Calculated properties

Calculations on the reaction GeH4(g) → GeH3* + H* (dissociative adsorption) at two bonded surface atoms (bare Ge and bare Ge) on otherwise H-covered Ge(110) (1.36 nm² cell) with rev-vdW-DF2//r2SCAN+rVV10 (remark: not checked against measurements) yield a ΔE_ads before reaction (negative if bound) of -0.26 eV and a ΔE_rxn from the separated reactants to the product of -1.35 eV. With RPBE//r2SCAN+rVV10, we obtain for the reaction O-H* + InMe2(dmp) → O-InMe(dmp)* + CH4 (first ligand exchange; dmp = 3-dimethylaminopropyl) on hydroxylated β-Ga2O3(010), with 5.8 terminal OH and 5.8 bridging OH per nm² (1.37 nm² cell) (remark: not checked against measurements) a ΔE_ads before reaction (negative if bound) of 0.57 eV and a reaction energy for the lowest-energy site found, between separated reactants and separated products of -0.79 eV.